Simulation summary

r2SCAN run on Ca3Ni4In4 (I-43m), (110) surface, ending in In over 2 Ca and, on the other side, ending in Ni over CaNi2In2 finished: surface energy averaged over both terminations = 1.06 J/m^2, average tensile surface stress (τ_11 + τ_22)/2 = 0.9 N/m
r2SCAN run on TiRuGe (titanium ruthenium germanide) (Ima2), (0 1 1) surface, terminated by 2 Ru over 2 Ge and Ti and, on the other side, terminated by Ge over Ti2Ru2 finished: surface energy averaged over both terminations = 2.36 J/m^2, average tensile surface stress (τ_11 + τ_22)/2 = 3.1 N/m
r2SCAN run on LaFeRhGe2 (lanthanum iron rhodium germanide) (I-4m2), (1 0 3) surface, terminated by a half layer of Fe over Ge and, on the other side, terminated by a half layer of Fe over Rh finished: surface energy averaged over both terminations = 1.23 J/m^2, average tensile surface stress (τ_11 + τ_22)/2 = 0.8 N/m
r2SCAN run on La3SbO7 (Cmcm), (001) surface, ending in La2O3 over 2 O and, on the other side, ending in 2 O over LaSb finished: surface energy averaged over both terminations = 1.09 J/m^2, depth of empty surface states below the conduction band minimum = 0.19 eV, average tensile surface stress (τ_11 + τ_22)/2 = 0.2 N/m
r2SCAN run on NiSi3P3 (P2_1), (1 0 0) surface, terminated by SiP over Si and, on the other side, terminated by Si over 2 P finished: surface energy averaged over both terminations = 0.82 J/m^2, average tensile surface stress (τ_11 + τ_22)/2 = 3.0 N/m
r2SCAN+rVV10 run on HgIn4Te2Se (P2/m), (001) surface, ending in half a plane of In over TeSe and, on the other side, ending in half a plane of In over HgTe finished: surface energy averaged over both terminations = 0.53 J/m^2, average tensile surface stress (τ_11 + τ_22)/2 = 0.4 N/m
r2SCAN run on Y-Au-Al compound Y3Au2Al (P4/mmm), (1 0 0) surface, terminated by Au2Al over 3 Y and, on the other side, terminated by 3 Y over Au2Al finished: surface energy averaged over both terminations = 1.42 J/m^2, average tensile surface stress (τ_11 + τ_22)/2 = 0.7 N/m
r2SCAN run on C14 Laves phase TbTc2, (0001) surface, terminated by Tc over Tb and, on the other side, terminated by Tb over 3 Tc finished: surface energy averaged over both terminations = 1.95 J/m^2, average tensile surface stress (τ_11 + τ_22)/2 = 2.8 N/m
r2SCAN run on Sr-In compound Sr5In3 (I4/mcm), (0 0 1) surface, terminated by In over 2 Sr and, on the other side, terminated by 2 Sr over SrIn2 finished: surface energy averaged over both terminations = 0.49 J/m^2, average tensile surface stress (τ_11 + τ_22)/2 = -0.7 N/m
r2SCAN run on Mg3ZnO4 (P4/mmm), (111) surface, ending in ZnO over MgO and, on the other side, ending in MgO over MgO and MgO finished: surface energy averaged over both terminations = 1.33 J/m^2, depth of empty surface states below the conduction band minimum = 1.07 eV, average tensile surface stress (τ_11 + τ_22)/2 = 2.6 N/m
r2SCAN run on MgHf3N4 (magnesium hafnium nitride) (Pm-3m), (2 1 0) surface, terminated by a half layer of Hf2N2 over MgHfN2 finished: surface energy averaged over both terminations = 2.52 J/m^2, average tensile surface stress (τ_11 + τ_22)/2 = 2.0 N/m
r2SCAN run on NiGaCr4Se8 (F-43m), (100) surface, ending in Ni over Cr2Se4 and, on the other side, ending in Cr2Se4 over Ga finished: surface energy averaged over both terminations = 0.56 J/m^2, average tensile surface stress (τ_11 + τ_22)/2 = 0.8 N/m
r2SCAN+rVV10 run on Ge2SbS3 (P2_1/m), (1 0 0) surface, terminated by S over Sb and, on the other side, terminated by S over Ge finished: surface energy averaged over both terminations = 0.25 J/m^2, average tensile surface stress (τ_11 + τ_22)/2 = 0.2 N/m
r2SCAN run on Sr-La-Zn compound SrLaZn10 (Pmmm), (0 1 0) surface, terminated by SrZn3 over 2 Zn and, on the other side, terminated by 2 Zn over LaZn3 finished: surface energy averaged over both terminations = 1.12 J/m^2, average tensile surface stress (τ_11 + τ_22)/2 = 0.4 N/m
r2SCAN run on CuInSeS (I2_12_12_1), (0 1 1) surface, terminated by Cu over S and, on the other side, terminated by Se over In finished: surface energy averaged over both terminations = 0.46 J/m^2, average tensile surface stress (τ_11 + τ_22)/2 = -0.1 N/m
r2SCAN run on Zr2Cr3Mn (C2/m), (110) surface, ending in Zr over Cr and, on the other side, ending in Cr2Mn over Zr finished: surface energy averaged over both terminations = 2.03 J/m^2, average tensile surface stress (τ_11 + τ_22)/2 = 0.1 N/m
r2SCAN+rVV10 run on BiInS2 (C2/m), (001) surface, ending in Bi over S and, on the other side, ending in S over In finished: surface energy averaged over both terminations = 0.57 J/m^2, average tensile surface stress (τ_11 + τ_22)/2 = 0.9 N/m
r2SCAN+rVV10 run on CsAuCl4 (cesium gold chloride) (C2/c), (0 0 1) surface, terminated by a half layer of Cs over Cl finished: surface energy averaged over both terminations = 0.22 J/m^2, average tensile surface stress (τ_11 + τ_22)/2 = 0.1 N/m
r2SCAN+rVV10 run on La3Au3Sb4 (lanthanum gold antimonide) (I-43d), (2 1 1) surface, terminated by Sb over La and, on the other side, terminated by Au over 2 Sb finished: surface energy averaged over both terminations = 1.15 J/m^2, average tensile surface stress (τ_11 + τ_22)/2 = 1.2 N/m
r2SCAN run on Ti4O (titanium oxide) (Pmmm), (1 0 0) surface, terminated by Ti6O over Ti6O2 and, on the other side, terminated by Ti6O2 over Ti6O finished: surface energy averaged over both terminations = 2.08 J/m^2, average tensile surface stress (τ_11 + τ_22)/2 = 2.2 N/m
r2SCAN run on A15 V3Co, (1 0 0) surface, terminated by a half layer of V over V2Co finished: surface energy averaged over both terminations = 3.24 J/m^2, average tensile surface stress (τ_11 + τ_22)/2 = 3.0 N/m
r2SCAN run on Fe3Co4Si (I4/mmm), (101) surface, ending in half a plane of Co over Si and, on the other side, ending in half a plane of Co over Fe, Co, Fe, Co and Fe finished: surface energy averaged over both terminations = 2.76 J/m^2, average tensile surface stress (τ_11 + τ_22)/2 = 2.4 N/m
r2SCAN run on Sc4Pt5In (P4/mmm), (101) surface, ending in half a plane of ScPt over PtIn and, on the other side, ending in half a plane of ScPt over ScPt, ScPt and ScPt finished: surface energy averaged over both terminations = 1.67 J/m^2, average tensile surface stress (τ_11 + τ_22)/2 = 1.2 N/m
r2SCAN run on AgCu3F9 (silver copper fluoride) (P2_1/m), (0 0 1) surface, terminated by Ag over 2 F and, on the other side, terminated by F over Cu2F finished: surface energy averaged over both terminations = 0.50 J/m^2, average tensile surface stress (τ_11 + τ_22)/2 = 0.2 N/m